We ran r2SCAN + harmonic transition-state theory on P migration by the interstitial mechanism in Ta2N [P-31m] (at rest P takes a site of N and pushes that atom out, in the fastest direction, within the (001) plane, under 1 bar of P2, as if the solution stayed dilute and no compound formed) (remark: not checked against measurements; the lowest interstitial has a host atom off its site, which may take a high barrier to reach; in the undisturbed crystal it would dissolve less, bind to vacancies more strongly and perhaps move faster; one saddle of the network is mostly a move of host atoms, with an assumed prefactor; reaching this path from the most stable site may cost more) and found that its log10 permeability in atoms/(m·s) at 100 °C is -37.2, its log10 permeability in atoms/(m·s) at 400 °C is -13.0 and its log10 permeability in atoms/(m·s) at 800 °C is -1.7. We ran r2SCAN + harmonic transition-state theory on F diffusing interstitially in V2N [P-31m] (fastest direction, in the (001) plane, at 1 bar F2, assuming a dilute solution and no compound formation) (remark: not checked against measurements; reaching this path from the most stable site may cost more; beyond the dilute limit, so only a formal value) and found that its log10 permeability in atoms/(m·s) at 100 °C is 16.7, its log10 permeability in atoms/(m·s) at 400 °C is 17.0 and its log10 permeability in atoms/(m·s) at 800 °C is 17.2. We ran r2SCAN+rVV10 + harmonic transition-state theory on rescaled r2SCAN geometries and vibrations on S diffusing interstitially in Ni3Al [Pm-3m] (p(H2S) = p(H2) = 1 bar, assuming a dilute solution and no compound formation) (remark: not checked against measurements; run without spin, though r2SCAN would give the crystal moments) and found that its log10 permeability in atoms/(m·s) at 100 °C is -21.7, its log10 permeability in atoms/(m·s) at 400 °C is -3.1 and its log10 permeability in atoms/(m·s) at 800 °C is 5.7. When B diffusing interstitially in Ta4N5 [I4/m] (fastest direction: [001], at 1 bar B2H6 and 1 bar H2, dilute limit, compound formation neglected) is calculated with RPBE + harmonic transition-state theory on rescaled r2SCAN geometries and vibrations (remark: not checked against measurements; one hop wasn't confirmed by a DFT saddle, so a barrier may be higher; a lower path may have been missed), the log10 permeability in atoms/(m·s) at 100 °C is -40.2, the log10 permeability in atoms/(m·s) at 400 °C is -9.9 and the log10 permeability in atoms/(m·s) at 800 °C is 4.2.